AgS3SnY (Pnma) by r²SCAN shifted to the HSE06 gap => index of refraction along a at a wavelength of 589 nm 3.00, index of refraction along b at a wavelength of 589 nm 3.34, refractive index n in the crystallographic c direction at λ = 589 nm 3.62
C10H10Cl2CoN2O2 (C2/c) by r²SCAN+rVV10 => nearest-neighbour bond length d(N–H) 1.02 Å, nearest-neighbour bond length d(H–C) 1.08 Å, nearest-neighbour bond length d(C–O) 1.29 Å, nearest-neighbour bond length d(Co–O) 1.94 Å, nearest-neighbour bond length d(Co–Cl) 2.26 Å
PtAu3 (I4/mmm) by r2SCAN meta-GGA => reflectance at a wavelength of 450 nm 55 %, reflectance at a wavelength of 550 nm 58 %, reflectance at a wavelength of 633 nm 60 %, reflectance at a wavelength of 650 nm 60 %
Ag8GeS6 (Pmn21) by HSE06 hybrid DFT => computed minimum direct energy gap 1.20 eV, computed E_gap with SO coupling 1.14 eV; vs observed: Ag8GeS6 (Pna21): band gap = 1.39 eV (single crystal, photocurrent quantum yield spectra); Ag8GeS6 (α''): optical gap = 1.48 eV (293 K, absorption edge)
Be2Cl8NpTl (R-3) by r²SCAN+U => principal EFG component Vzz at the Tl site 4.52 ×10²¹ V/m², EFG asymmetry (Tl) 0.00, principal EFG component Vzz at the Be site -0.37 ×10²¹ V/m², EFG asymmetry (Be) 0.00, Be quadrupolar coupling magnitude 0.477 MHz, highest pure quadrupole resonance frequency of beryllium 0.238 MHz
Ag3BaLa2 (P4/mmm) by r2SCAN meta-GGA => Ba 5d projected DOS at the Fermi level (states/eV per Ba atom) 0.86, La 5d projected DOS at the Fermi level (states/eV per La atom) 1.33, La 4f projected DOS at the Fermi level (states/eV per La atom) 0.15, Ag 4d projected DOS at the Fermi level (states/eV per Ag atom) 0.070
KNa2BiCl6 (R3) by r²SCAN shifted to the HSE06 gap + spin-orbit coupling => RI (long-wavelength limit) 1.80, clamped-ion dielectric permittivity ε(∞) 3.25, real refractive index (589 nm) 1.87, long-wavelength Δn 0.013, Δn at 589 nm 0.017, Abbe coefficient 17
Mg14ZnFeO16 (P4/mmm) by HSE06 hybrid DFT => maximum magnitude of the atomic-sphere moment μ(Fe) 3.44 μB